First-principles data

alpha-elemental boron(10-11), 4.0 Å thick by CHGNet 0.3.0 (machine-learned potential) → specific surface energy 1.40 J/m²
calcium silicofluoride (#148), neutral vacancy on the Ca sublattice, calculated in a cell of 32 atoms by DFT (PBEsol) → net spin magnetic moment per cell 2 μB, largest atomic spin magnetic moment 0.197 μB
Hf4SiP (P4/mcc), (101) surface, 10.1 Å film by rev-vdW-DF2 → work function Φ 3.68 eV
Fe-Ag-Al compound Fe<sub>2</sub>AgAl<sub>3</sub> (#123) by MACE-MPA-0 (machine-learned potential) (remark: without LO-TO splitting) → ω<sub>max</sub>(Γ) 308 cm^-1
Mn-Rh-Ni-Ga compound MnRhNiGa (#216), neutral vacancy on the Rh sublattice, calculated in a cell of 32 atoms by DFT (PBEsol) → electronic density of states near the Fermi level (within about 0.4 eV) 0.534 states/eV per atom, spin polarization near E<sub>F</sub> -3.96 %, net spin magnetic moment per cell 34.95 μB, largest atomic spin magnetic moment 3.576 μB
La<sub>2</sub>Ir<sub>3</sub>CuP<sub>4</sub> (lanthanum iridium copper phosphide) (#21), Ag substituting for Ir (4-fold site), site fraction 1/9 by DFT (PBEsol) (remark: doubtful: it relaxed to a cell whose proportions differ from the given one's by over 8%) → electronic density of states near the Fermi level (within about 0.4 eV) 0.350 states/eV per atom
La-Zn-Al compound La<sub>3</sub>Zn<sub>2</sub>Al, (110) slab, ~13 Å thick, outermost Al replaced by In by DFT (PBEsol) → work function Φ 3.14 eV
stannite-type Cu<sub>2</sub>HgSiTe<sub>4</sub>, Pt substituting for Cu, site fraction 1/8 by DFT (r2SCAN) → substitution energy 0.71 eV
Nb2Sn3S10 (C2/m) by HISS → calculated band gap 0.56 eV
Sc<sub>3</sub>RhGa<sub>3</sub>Si<sub>2</sub> (scandium rhodium gallium silicide) (#189), (10-10) surface, 22.6 Å thick by hybrid DFT (HSE06) → electronic density of states near the Fermi level (within about 0.2 eV) 0.254 states/eV per atom
Ta<sub>4</sub>AuC<sub>2</sub>P (#187), neutral C-on-Au antisite, calculated in a cell of 32 atoms by OFR2 → electronic density of states near the Fermi level (within about 0.4 eV) 0.343 states/eV per atom
La<sub>2</sub>Pd<sub>4</sub>GaAs<sub>3</sub> (lanthanum palladium gallium arsenide) (#115), neutral B interstitial, calculated in a cell of 30 atoms by MS-PBEl → electronic density of states near the Fermi level (within about 0.4 eV) 0.408 states/eV per atom
SrCu<sub>2</sub>O<sub>3</sub> (strontium copper oxide) (#65) by DFT (r2SCAN) → electronic density of states near the Fermi level (within about 0.4 eV) 0.299 states/eV per atom
ScHf<sub>4</sub>N<sub>4</sub> (scandium hafnium nitride) (#87), (001) surface, 4.5 Å thick by hybrid DFT (HSE06) → work function Φ 2.40 eV
Cd<sub>2</sub>Sn<sub>2</sub>P<sub>3</sub>As (#5) by DFT-LDA (remark: doubtful: it includes the strain energy of another functional's geometry) → formation energy from the elements -0.08 eV per atom
Hf<sub>3</sub>Zr<sub>3</sub>PdSb<sub>2</sub> (hafnium zirconium palladium antimonide) (#157), neutral Hf-on-Zr antisite, calculated in a cell of 27 atoms by HSEsol → electronic density of states near the Fermi level (within about 0.4 eV) 0.467 states/eV per atom
Ag<sub>2</sub>V<sub>3</sub>S<sub>6</sub>Se(10-10) (#189), 4.7 Å thick by DFT-LDA → work function Φ 5.27 eV
InCrO<sub>2</sub> (indium chromium oxide) (#166) by DFT (r2SCAN) → calculated E<sub>gap</sub> (HOMO-LUMO) 0.000 eV
ZrHf<sub>2</sub>Se<sub>3</sub>S<sub>3</sub> (#8) by rMS-RPBEl (remark: doubtful: it includes the strain energy of another functional's geometry) → formation energy from the elements -1.40 eV per atom
Ba<sub>2</sub>NiF<sub>6</sub> (barium nickel fluoride), (0001) slab, approximately 9 Å thick, indexed in the ordered unit cell, with Ca on the outermost Ba sites by hybrid DFT (HSE06) → largest atomic spin magnetic moment 1.766 μB
Zr-Ir-Ga compound Zr<sub>4</sub>IrGa (#124), neutral vacancy on the Zr sublattice, 24-atom supercell, elemental reference states by rev-vdW-DF2 (remark: doubtful: it includes the strain energy of another functional's geometry) → formation energy 2.96 eV
Mg3ZnN (Pm-3m) by hybrid DFT (HSE06) → formation energy from the elements -0.29 eV per atom
CsRbNa2Cd2O4 (C2) by SevenNet-0 (machine-learned potential) (remark: doubtful: the cell is unstable against strain in DFT) → arithmetic mean of the Voigt and Reuss shear moduli 11.97 GPa, aggregate Young's modulus Y (VRH) 32.80 GPa, VRH Poisson's ratio 0.370, speed of sound (longitudinal, polycrystalline) 3.497 km/s, transverse elastic wave velocity in the polycrystal 1.588 km/s, θ<sub>D</sub>^el 198.5 K
4H-SnS2 (P63mc), Au substituting for Sn, 1 in 18 by mBEEF (remark: doubtful: it includes the strain energy of another functional's geometry) → substitution energy 2.22 eV